Computed values

| Formula | Symmetry | System | Theory | Remark | Result |
|---|---|---|---|---|---|
| wurtzite-structure GaN with 25% of its cation sites occupied by Sc | - | (0001) film, +2% biaxial strain, one Ga₃₆Sc₁₂N₄₈ SQS | r2SCAN+rVV10 | - | volume per cation site 24.50 Å³; c/a ratio 1.529; mean internal parameter u 0.3919; mean in-plane stress (positive if tensile) 6.3 GPa |
| monoclinic HfO₂ | P2₁/c, No. 14 | S incorporated on the O sublattice (SO), O site, CN = 3 (Hf), d_avg = 2.08 Å, M = 1 μB (q = +1), 0 μB (q = 0) | DD-r2SCAN | it has rearranged away from the named sites; one charge is never the lowest (negative U); such values missed their lab check | vertical emission energy if radiative (electron capture at charge +1) 3.13 eV; vertical photoionization energy (electron release from charge 0) 5.71 eV |
| GeH₄ adsorbed on a bare CoSi₂(111) slab with a Si-Co-Si surface trilayer | - | coverage 0.91 per nm², reacted: split into GeH2 (on Co and Si) and 2 × H (on Si), 2 Ge-H bonds opened | vdW-DF2 | not checked against measurements; other products may be lower | reactive adsorption energy from the gas (negative if exothermic) -0.60 eV |
| low-density amorphous structure of InGaZnO₄ at 5.53 grams per cubic centimetre | - | O atom (bonded to 1 Ga and 3 Zn at 1.89 to 2.31 Å), quenched, defect-free, sample ID 2 | r²SCAN | such values missed their lab check; a learned potential made the glass | quadrupole coupling C_Q of ¹⁷O 3.98 MHz; field-gradient asymmetry η 0.39 |
| Zr(NEtMe)4 adsorbed on α-cristobalite SiO2(101) with 4.9 single silanols per nm² | - | coverage 0.61 per nm², reacted: ZrC12H34N4 (with H2 from the surface, on O) | ωB97M-V//r2SCAN+rVV10 | the same calculation in r2SCAN+rVV10 missed its lab check; other products may be lower | reactive adsorption energy from the gas (negative if exothermic) -3.05 eV |
| Hf₀.₅Zr₀.₅O₂ (polar orthorhombic Pca2₁) doped with Sr on 9.38% of the cation sublattice and charge-balanced by vacancies on 4.69% of O sites | - | σ = 0, Zr₁₅Hf₁₄Sr₃O₆₁ SQS (one configuration), monodomain, direction 1 = longest axis, direction 3 = +P defined from the fluorite structure | LDA | not checked against measurements | elastic constant C11 312 GPa; elastic constant C22 347 GPa; elastic constant C33 353 GPa; elastic constant C23 131 GPa; elastic constant C13 128 GPa; elastic constant C12 142 GPa |
| monoclinic ZrO₂(1̄11), hydroxylated (4.5 bridging OH per nm²) | - | reaction MoCl5 → MoCl4* + Cl* at a full inhibitor layer of bis(dimethylamino)dimethylsilane (bound by SiMe2(NMe2)2 + H* → SiC4H12N* + C2H7N; 2.3 per nm²), less one molecule per cell,, simulation cell cross-section 1.33 nm² | r2SCAN+rVV10 | not checked against measurements; from a constrained structure, not a true saddle | transition-state energy (relative to the separated reactants) -2.69 eV; activation barrier (from the adsorbed state) 0.90 eV; shift of the transition-state energy by the inhibitor (inhibited less uninhibited surface, each at its best site) 0.25 eV |
| amorphous In-Ga-Zn-O (In:Ga:Zn = 4:1:1) | - | O atom (bonded to 3 In and 1 Zn; 2.57 Å from the defect) at interstitial H (charge -1; as H on metal; nearest metals In at 1.8 Å, In at 2.0 Å, In at 2.9 Å, In at 3.0 Å and Ga at 3.0 Å) | r²SCAN | such values missed their lab check; a learned potential made the glass; usually not the lowest form at this charge | quadrupole coupling C_Q of ¹⁷O 2.80 MHz; field-gradient asymmetry η 0.82 |
| gas-phase reaction Ti(N(CH3)2)2Cl2 → TiH(N(CH3)2)Cl2 + CH3NCH2 | - | - | ωB97M-V//PBE0-D3(BJ) | this method missed its lab check on main-group barriers; the saddle lies below the separated products | activation enthalpy at 298 K (one step) 197.1 kJ/mol |
| RuO₂(ads) → RuO(ads) + O(ads) on Ru(0001) at an O precoverage of 3.9 nm⁻² | - | cell cross-section 1.02 nm^2 | RPBE//rev-vdW-DF2 | this method puts whole depositions too far uphill; the layer rearranges into a higher form than its reference, and a lower one may exist | reaction energy (each species adsorbed separately) 0.02 eV |
| solution-phase reaction H₂O + GeH₂(OH)(GeH₃) → H₂ + GeH(OH)₂(GeH₃) (solvent: water) | - | 1 molar in pure water, molecules treated as undissociated, explicit solvent omitted | PBE0-D3(BJ)/SMD//B3LYP-D4 | checked against only a few measurements | Gibbs energy of reaction at 25 °C -15.1 kJ/mol |
| bare Al(111) | - | C atom (in C3H9Si; bonded to 3 H and Si; one of 3 alike) of the adsorbed product of the step SiMe3(NMe2) → SiMe3* + NMe2*, coverage 0.91 per nm² | r2SCAN ΔSCF on r2SCAN+rVV10 geometries | its lab check passed, but had no case like this; the product may have lower forms | core-level C 1s binding energy (from the Fermi level, calibrated to one measured line) 283.90 eV |
| gas-phase ion-pair formation e⁻ + MoCl4(NEt2) → MoCl4⁻ + NEt2⁺ (rearranged) + e⁻ | - | - | r2SCAN-D4//ωB97X-D3(BJ) | not checked against measurements | thermochemical threshold energy at 0 K 4.56 eV |
| the aqueous cleavage of the Ti-O bond of Ti(OH)3-OTi(OH)3 (a cluster model of TiO2) by H2PO4⁻ | - | 3 further explicit waters, etchant at 1 mol/L, a path on which the metal first binds the new group | ωB97M-V/C-PCM//B3LYP-D4 | this method missed its lab check; the change with temperature is unreliable; the metal has fewer neighbors than in many solids, so may react far more easily than its film; the metal may hold too few waters; ωB97M-V's barriers on metals are below measured ones; forms with a further bridge, which can be much lower, were left out | log10 of the Eyring rate per bond in s⁻¹ (80 °C, 1 mol/L of etchant) 1.7; log10 of the Eyring rate per bond in s⁻¹ (160 °C, 1 mol/L of etchant) 3.7 |
| InP | F4̄3m, No. 216 | substitutional Sn on the P site at the (111) intrinsic stacking fault, defect charge of -1 | r2SCAN (VASP) | not checked against measurements; uncertain by about 0.005 eV from the potential step across the fault | segregation energy (on the site nearest the fault plane, negative if bound, from the side of the polar fault on which the guest's energy is lower) 0.017 eV; segregation energy (on the lowest site near the fault, negative if bound, from the side of the polar fault on which the guest's energy is lower) 0.006 eV |
| amorphous GaZnO_x (Ga/Zn = 1/5) | - | O atom (bonded to 4 Zn; 3.65 Å from the defect) at interstitial H (charge -1; as a hydroxyl; nearest metals Zn at 2.4 Å, Zn at 2.4 Å, Zn at 2.6 Å, Zn at 2.6 Å and Zn at 2.7 Å) | LAK on r2SCAN geometries | such values missed their lab check; a learned potential made the glass; metals trap two of the electrons, and in HSE06 such forms are almost never as stable as charge +1; includes a lasting rearrangement of the glass; the sign means little, as η is near 1 | quadrupole coupling C_Q of ¹⁷O 2.44 MHz |
| Sc-doped monoclinic ZrO₂ (P21/c) with Sc on 6.25% of cation sites and charge-compensating vacancies on 1.56% of O sites | - | film constrained in plane to the (001) net of the polar phase, biaxially strained by -1%, own lowest-energy orientation, alloy modeled by one Zr₃₀Sc₂O₆₃ SQS | r2SCAN+rVV10 | - | mean Bader charge of Sc 2.11 e; mean Bader charge of Zr 2.68 e; mean Bader charge of O -1.34 e |
| gas-phase dissociative electron attachment e⁻ + AlMe(OAc) → AlMe + OAc⁻ | - | - | B2GP-PLYP-D3(BJ)//ωB97X-D3(BJ) | not checked against measurements | thermochemical threshold energy at 0 K 1.03 eV |
| gas-phase dissociative ionization e⁻ + La(vinyl)Cl2 → La(vinyl)Cl⁺ + Cl + 2 e⁻ | - | - | B2GP-PLYP-D3(BJ)//ωB97X-D3(BJ) | not checked against measurements | thermochemical threshold energy at 0 K 10.75 eV |
| gas-phase reaction Ru(EtCp)Et(CO)2 → Ru(EtCp)Et(CO) + CO | - | - | CCSD(T)//PBE0-D3(BJ) | - | bond dissociation enthalpy at 298 K 139.2 kJ/mol |
| initially bare Ag(111), after adsorbing 6.9 I per nm² | - | reaction I(g) → I(surface), 0.86 nm² cell | r2SCAN+rVV10 | this method missed its lab check; a rebuilt layer, which a real surface needn't reach | mean reaction energy (from zero up to this coverage) -2.45 eV |
| MgCp2 adsorbed on bare C54-TiSi2(001) | - | molecular adsorbate, areal density 0.64 nm⁻² | optB88-vdW | partly dissociated, with a bond stretched by over 18%; the thin slab distorts; the surface is metastable, as it has a lower form | shortest bond from adsorbate C to surface Ti 2.42 Å |
| a-HfO₂/a-Al₂O₃ stack | - | Hf atom (bonded to 1 H at 1.90 Å and 7 O at 2.00 to 2.73 Å; bonded to the added H; 1.1 Å into the amorphous HfO2 from the interface) at interstitial H (charge -1; 0.1 Å into the amorphous HfO2 from the interface) in a stack | PBEsol ΔSCF on HSE06 geometries | atoms' shifts narrowly missed their lab check; one small model of the interface; includes a wider rearrangement of the stack; the frozen core made Hf's shifts 21% too large in test molecules | core-level Hf 4f binding-energy shift (relative to the mean line inside the amorphous HfO2 without the defect) -0.19 eV; initial-state part of the Hf 4f shift (relative to the mean line inside the amorphous HfO2 without the defect) -0.22 eV; final-state (screening) part of the Hf 4f shift (relative to the mean line inside the amorphous HfO2 without the defect) 0.03 eV |
| a-SiOCN containing 11 at.% H (Si₄₀O₄₀N₁₈C₁₀H₁₄ cell) | - | one NH3 molecule, at one cell's bottleneck, in a ring of 8 Si, 1 C, 2 N and 5 O atoms, centred 2.03 Å from the nearest atom of the undisturbed glass, closest contact H to H 2.07 Å, at the transition state | r2SCAN+rVV10 | the glass is a bond-switching model | Bader charge of the molecule 0.01 e; longest bond length in the molecule 1.018 Å; largest displacement of an atom of the glass 0.19 Å; strain energy of the glass 0.11 eV |